When a (0 1 0)-oriented surface of Rh2O3(II)-type Ga2O3 (5.0 Å film) is calculated with r2SCAN+D3(BJ)-ATM, the surface energy σ is 1.8 J/m^2.
We ran BEEF-vdW on an Al-on-Sn substitution (site 5 of 5) in rhombohedral Zr4NbNi5Sn5 [R3m, rhombohedral] (1 in 15) and found that its N(E) within ~0.4 eV of EF is 0.275 states/eV per atom.
We ran GGA-PBEsol on a Zn-on-Ga substitution in monoclinic GaNbO4 [C2/m, monoclinic] (16.7% Zn) and found that its total spin magnetic moment of the cell is 1 μ_B and its maximum local spin moment is 0.202 μ_B.
When MgMoSe4 [P2/c] is calculated with r²SCAN, the cell volume per atom is 24 Å³/atom.
We ran GGA-PBEsol on a Pb-on-Ag substitution (site 1 of 3) in tetragonal Ag6TaNbTe8 [P-4m2, tetragonal] (1 in 12) (remark: doubtful) and found that its maximum local spin moment is 0.088 μ_B.
We ran r²SCAN on tetragonal ErFe2Si2 [I4/mmm, tetragonal] and found that its net magnetic moment μ is 0.9 μ_B/atom.
When a neutral missing In atom in triclinic AgCu3In [P-1, triclinic] (30-atom cell, from the pure elements) is calculated with HSE (remark: doubtful: it includes the strain energy of another functional's geometry), the formation enthalpy is 1.3 eV.
When tetragonal CsKPdH4 [I-4m2, tetragonal] is calculated with GGA-PBEsol, the C33 is 28.63 GPa, the C44 is 5.04 GPa, the ν_VRH is 0.333, the polycrystalline longitudinal sound velocity is 2.564 km/s, the transverse sound velocity vt of the polycrystalline aggregate is 1.283 km/s and the elastic Debye temperature θD is 154.4 K.
When cubic ScPd [Pm-3m, cubic] is calculated with optB88-vdW, the N(E) within ~0.4 eV of EF is 0.740 states/eV per atom.
When BaSr2Au3Zn6Ga3 [Fmm2] is calculated with HSE, the N(E) within ~0.4 eV of EF is 0.396 states/eV per atom.
When the (001) surface of WPt3 [Pmmn] (9.7 Å film) is calculated with r²SCAN, the ⟨dNN⟩ is 2.685 Å, the distance between the top and bottom atomic planes of the slab is 7.783 Å and the min. internuclear distance is 2.632 Å.
We ran r2SCAN+rVV10 on a neutral Sr vacancy in SrAuO2 [C2/m] (24-atom cell) and found that its calculated widest band gap in the vicinity of the Fermi level is 1.909 eV and its calculated energy separation between the highest filled and lowest empty states is 0.000 eV.
We ran r²SCAN on a (1 0 0)-oriented surface of tetragonal VPd [P4/nmm, tetragonal] (18.3 Å film) (remark: doubtful: a missing or small moment may come from starting with too little spin, or none) and found that its E_vac − EF is 4.2 eV.
We ran BLYP on a Ba-on-Ca substitution in tetragonal CaAl2S4 [I422, tetragonal] (1 in 4) and found that its substitutional energy is -0.7 eV.
We ran r²SCAN on a (11-20)-oriented surface of rhombohedral AuIn4Sb [R-3m, rhombohedral] (6.9 Å film) and found that its N(E) within ~0.2 eV of EF is 0.430 states/eV per atom.
We ran HISS on the (110) surface of Rh4Co [I4/m] (4.2 Å film) (remark: doubtful: it includes the strain energy of another functional's geometry) and found that its surface energy σ is 2.0 J/m^2.
When a Cl-on-Se substitution in tetragonal Co2AuSe4 [I41/amd, tetragonal] (1 in 16) is calculated with HSE, the substitutional energy is -0.3 eV.
We ran BEEF-vdW on a Cl-on-O substitution in spinel GeCu2O4 [I41/amd, tetragonal] (1 in 16) (remark: doubtful: it includes the strain energy of another functional's geometry) and found that its substitutional energy is 1.6 eV.
When a (1 1 0)-oriented surface of orthorhombic La2RhSn4 [Amm2, orthorhombic] (8.1 Å film) is calculated with HSE12s, the N(E) within ~0.2 eV of EF is 0.550 states/eV per atom.
We ran r²SCAN on Cl substituting for Te (site 1 of 3) in NbW3S5Te3 [P3m1] (1 in 12) (remark: doubtful: the cells may differ in a second way, such as a distortion that only some of them made, so their differences needn't come from the stated change) and found that its N(E) within ~0.4 eV of EF is 0.286 states/eV per atom.
When a neutral missing S atom (next to 2 Ta and 1 W) in orthorhombic TaWS4 [Pmmn, orthorhombic] (24-atom cell, from the pure elements) is calculated with MS1 (remark: doubtful: it includes the strain energy of another functional's geometry), the formation enthalpy is 2.8 eV.
We ran GGA-PBEsol on CaAg2Zn2 [I4/mmm] and found that its formation enthalpy is -0.2 eV atom⁻¹.
We ran PET-MAD-S 1.6 (machine-learned potential) on trigonal AuCu2Sn3 [P-3m1, trigonal] and found that its C44 is 34.58 GPa, its ν_VRH is 0.348, its polycrystalline longitudinal sound velocity is 3.579 km/s, its transverse sound velocity vt of the polycrystalline aggregate is 1.726 km/s and its elastic Debye temperature θD is 212.7 K.
When rhombohedral B4PAsSb2 [R3m, rhombohedral] is calculated with r²SCAN, the direction-averaged hole mass mh (harmonic mean) is 0.222 m0.